Q: What does PET-OMat-S (machine-learned potential) give for Nb3Mo2CrC5N (Cm) (remark: not the ground state)?
A: The bulk modulus is 264 GPa.

Q: What does r²SCAN+D3(BJ)+SOC give for S substituting for Sb (site 5 of 5) in In7P2Sb5 (P1) (1 in 10) (remark: doubtful: it includes the strain energy of another functional's geometry)?
A: The substitution energy is -0.3 eV.

Q: What does r²SCAN give for Cl at the Se position (Cl_Se) (site 1 of 5) in Hf4TaSe10 (P-3m1, no. 164) (substituted fraction x = 1/40) (remark: doubtful: it includes the strain energy of another functional's geometry)?
A: The substitution energy is -0.3 eV.

Task: estimate the HSE06 result for Au at the Ag position (Au_Ag) in Ti4AgC3 (P6_3/mmc, no. 194) (doped with 16.7% gold).
Answer: density of states within about 0.4 eV of the Fermi level 0.308 states/eV per atom